With r2SCAN, we obtain for TlScS2 (space group #194) a formation energy of -1.62 eV per atom.
With PW91, we obtain for a two-dimensional (2D) nanosheet of ordered Mg0.5Cd0.5I1.25Cl0.75 (remark: doubtful: it includes the strain energy of another functional's geometry) a formation energy of -1.19 eV per atom.
Calculations on a neutral Cu interstitial in ZnAlInSe4 (space group I-4) (35-atom cell, from the pure elements) with PBE+D3(BJ) (remark: doubtful: it includes the strain energy of another functional's geometry) yield a formation energy of 0.99 eV.
With TPSS, we obtain for rubidium auride(1 1 0) surface (space group #221) (film 8.9 angstroms in thickness) (remark: doubtful: it includes the strain energy of another functional's geometry) a surface energy of 0.14 J/m².
With PBE+D3, we obtain for CdAg2Li(1 1 0) surface (space group #225) (film 11.7 angstroms in thickness) (remark: doubtful: it includes the strain energy of another functional's geometry) a surface energy of 1.18 J/m².
Calculations on the (010) surface of FeCoB2 (space group Pmc21) (7.8 Å film) with PBEsol yield a work function of 4.77 eV.
With PBEsol, we obtain for a Pb-on-In substitution (site 1 of 2) in ordered InAl0.5Ga0.5S3 (space group #146) (substitution level 1/6) a lattice constant a of 6.365 Å, a lattice constant c of 16.98 Å, a mean distance from the doped site to its 6 nearest neighbours of 2.766 Å and a change in volume per atom of 1.447 %.
With optB86b-vdW, we obtain for SnPb2Se3(1 0 0) surface (space group #139) (film 4.3 angstroms in thickness) (remark: doubtful: it includes the strain energy of another functional's geometry) a surface energy of 0.36 J/m².